Computed values

[r2SCAN+rVV10] monoclinic (P21/c) HfO2 with Y on 12.5% of the cation sites and compensating vacancies on 3.12% of the O sites, with the dopants clustered on neighbouring sites, stress-free, Hf28Y4O62 cell (remark: not checked against measurements): Hill bulk modulus, B_H = 198 GPa, Hill-averaged shear modulus = 92 GPa
[r2SCAN meta-GGA] polar Pca2₁ Hf0.5Zr0.5O2 containing Eu on 6.25% of cation sites together with compensating O-site vacancies on 1.56% of O sites, stress-free, one quasi-random Hf15Zr15Eu2O63 cell (remark: not checked against measurements): Hill bulk modulus, B_H = 203 GPa, Hill-averaged shear modulus = 101 GPa